First-principles data

HSE06 gives CsSbS₂ (space group P2₁/c, monoclinic) a theoretical band gap of 2.6 eV.